Calculations on C9H9Cl3 [P-1] with r2SCAN+rVV10 yield a single-crystal elastic constant C11 of 19.2 GPa, a single-crystal elastic constant C12 of 2.5 GPa, a single-crystal elastic constant C13 of 8.7 GPa, a single-crystal elastic constant C22 of 39.6 GPa, a single-crystal elastic constant C23 of 7.4 GPa and a single-crystal elastic constant C33 of 28.5 GPa.
Calculations on Rb5Tl9 [P-62m] with DFT-r2SCAN yield a nearest-neighbour Tl–Tl distance of 3.11 Å and a distance between the nearest rubidium and thallium atoms of 3.77 Å.
Calculations on intermetallic Y₆AuIn₅ [Cmmm] with DFT-r2SCAN yield a G of 20.8 GPa, a Young's modulus of 56.6 GPa, a Poisson's coefficient ν of 0.36, a density of 6.94 g/cm³, a bulk modulus (K) of 66.3 GPa and an elastic anisotropy (universal index) of 7.7.
With DFT-r2SCAN, we obtain for intermetallic Ni₅Ir [Cmmm] a bare plasma frequency ω_pl of 5.45 eV, a √⟨v_F²⟩ of 3.31 ×10⁵ m/s, a figure of merit ρ_0λ of 6.97 ×10⁻¹⁶ Ω m², a lowest plasma frequency ω_p of 4.99 eV, a largest principal plasma frequency of 5.88 eV and a figure of merit ρλ along the optimal transport axis of 6.21 ×10⁻¹⁶ Ω m².